Simulation summary

formula	space group	method	result
Ti₃NbAu₂C₂	#156	DFT (PBEsol)	coherence length without defects 99 nm; product of λ and the phonons' mean square energy 640 meV²; spread of the superconducting gap over the Fermi surface 46 %; London penetration depth without defects 83 nm; logarithmic mean energy of the phonons that couple 18.6 meV
CaPtGa2	Cmcm	DFT (PBEsol)	coherence length without defects 1282 nm; product of λ and the phonons' mean square energy 100 meV²; London penetration depth without defects 45 nm; logarithmic mean energy of the phonons that couple 11.6 meV
SrYPt₂As₂	#194	DFT (PBEsol)	coherence length without defects 928 nm; product of λ and the phonons' mean square energy 74 meV²; London penetration depth without defects 63 nm; logarithmic mean energy of the phonons that couple 10.0 meV
Heusler Au2ZrIn	Fm-3m	DFT (PBEsol)	coherence length without defects 1358 nm; product of λ and the phonons' mean square energy 49 meV²; London penetration depth without defects 46 nm; logarithmic mean energy of the phonons that couple 7.1 meV
ReTc₃	#187	DFT (PBEsol)	coherence length without defects 101 nm; product of λ and the phonons' mean square energy 274 meV²; spread of the superconducting gap over the Fermi surface 21 %; London penetration depth without defects 37 nm; logarithmic mean energy of the phonons that couple 18.5 meV
scandium digermanide	#63	DFT (PBEsol)	coherence length without defects 1345 nm; product of λ and the phonons' mean square energy 173 meV²; London penetration depth without defects 43 nm; logarithmic mean energy of the phonons that couple 17.3 meV
CaC₆	#166	DFT (PBEsol)	coherence length without defects 59 nm; product of λ and the phonons' mean square energy 4109 meV²; spread of the superconducting gap over the Fermi surface 64 %; London penetration depth without defects 44 nm; logarithmic mean energy of the phonons that couple 29.4 meV
Heusler ScPd₂In	-	DFT (PBEsol)	coherence length without defects 1436 nm; product of λ and the phonons' mean square energy 68 meV²; London penetration depth without defects 42 nm; logarithmic mean energy of the phonons that couple 8.3 meV
Th₂Al	#140	DFT (PBEsol)	coherence length without defects 296 nm; product of λ and the phonons' mean square energy 100 meV²; spread of the superconducting gap over the Fermi surface 30 %; London penetration depth without defects 59 nm; logarithmic mean energy of the phonons that couple 9.5 meV
Ti2InH2	I4/mmm	r2SCAN meta-GGA	coherence length without defects 3400 nm; London penetration depth without defects in r2SCAN 60 nm; product of λ and the phonons' mean square energy in r2SCAN 465 meV²; logarithmic mean energy of the phonons that couple in r2SCAN 22.4 meV
calcium diantimonide	#11	DFT (PBEsol)	coherence length without defects 1320 nm; product of λ and the phonons' mean square energy 58 meV²; spread of the superconducting gap over the Fermi surface 176 %; London penetration depth without defects 49 nm; logarithmic mean energy of the phonons that couple 8.2 meV
ZrHg₃	#221	DFT (PBEsol)	coherence length without defects 418 nm; product of λ and the phonons' mean square energy 64 meV²; spread of the superconducting gap over the Fermi surface 55 %; London penetration depth without defects 53 nm; logarithmic mean energy of the phonons that couple 8.8 meV
ThIrAl	P-62m	r2SCAN meta-GGA	coherence length without defects 1645 nm; London penetration depth without defects in r2SCAN 73 nm; product of λ and the phonons' mean square energy in r2SCAN 91 meV²; logarithmic mean energy of the phonons that couple in r2SCAN 11.0 meV
AgS₂	#205	DFT (PBEsol)	coherence length without defects 173 nm; product of λ and the phonons' mean square energy 252 meV²; spread of the superconducting gap over the Fermi surface 23 %; London penetration depth without defects 55 nm; logarithmic mean energy of the phonons that couple 14.7 meV
NiAs-type niobium monosulfide	-	DFT (PBEsol)	coherence length without defects 22 nm; product of λ and the phonons' mean square energy 682 meV²; spread of the superconducting gap over the Fermi surface 58 %; London penetration depth without defects 45 nm; logarithmic mean energy of the phonons that couple 19.1 meV
sudburyite (palladium antimonide)	-	DFT (PBEsol)	coherence length without defects 1124 nm; product of λ and the phonons' mean square energy 66 meV²; London penetration depth without defects 36 nm; logarithmic mean energy of the phonons that couple 9.0 meV